Simulation summary

Q: What does r²SCAN+rVV10 with independent particles and HSE06's gap, at long wavelengths give for rhombohedral SnSbSe2Cl in R3m?
A: The long-wave birefringence by independent particles is 0.382 and the long-wave refractive index by independent particles is 3.80.

Task: estimate the r²SCAN+rVV10 with independent particles and HSE06's gap, at long wavelengths result for ilmenite AgSbO3.
Answer: long-wave birefringence by independent particles 0.002 and long-wave refractive index by independent particles 2.02

Task: estimate the r²SCAN+rVV10 with independent particles and HSE06's gap, at long wavelengths result for trigonal ZnNa4PCl3 in P-3m1.
Answer: long-wave birefringence by independent particles 0.247 and long-wave refractive index by independent particles 2.00

Task: estimate the r²SCAN with independent particles and r²SCAN's gap, at long wavelengths result for tetragonal In3Cs in I-4m2.
Answer: long-wave birefringence by independent particles 1.373 and long-wave refractive index by independent particles 6.08

Q: What does r²SCAN+rVV10 with independent particles and HSE06's gap, at long wavelengths give for Ga3SbTe2 in P3m1?
A: The long-wave birefringence by independent particles is 0.184 and the long-wave refractive index by independent particles is 3.27.

Task: estimate the r²SCAN+rVV10 with independent particles and r²SCAN+rVV10's gap, at long wavelengths result for BiSCl in P3m1.
Answer: long-wave birefringence by independent particles 0.286 and long-wave refractive index by independent particles 2.72

Task: estimate the r²SCAN+rVV10 with independent particles and HSE06's gap, at long wavelengths result for orthorhombic SnKBr3 in Cmcm.
Answer: long-wave birefringence by independent particles 0.093 and long-wave refractive index by independent particles 2.12

Task: estimate the r²SCAN with independent particles and HSE06's gap, at long wavelengths result for Hg3Ge3Si5O17 in P1.
Answer: long-wave birefringence by independent particles 0.349 and long-wave refractive index by independent particles 1.75

Q: What does r²SCAN+rVV10 with independent particles and G0W0's gap, at long wavelengths give for hexagonal NbNaTe2 in P6_3/mmc?
A: The long-wave birefringence by independent particles is 0.845 and the long-wave refractive index by independent particles is 3.64.

Task: estimate the r²SCAN with independent particles and HSE06's gap, at long wavelengths result for orthorhombic Ti3O3N2 in Cmcm.
Answer: long-wave birefringence by independent particles 0.291 and long-wave refractive index by independent particles 2.62

Task: estimate the r²SCAN+rVV10 with independent particles and HSE06's gap, at long wavelengths result for tetragonal Sn2AlLiAs4 in I-4.
Answer: long-wave birefringence by independent particles 0.015 and long-wave refractive index by independent particles 3.21

Task: estimate the r²SCAN+rVV10 with independent particles and G0W0's gap, at long wavelengths result for monoclinic InCl3 in C2/m.
Answer: long-wave birefringence by independent particles 0.020 and long-wave refractive index by independent particles 1.76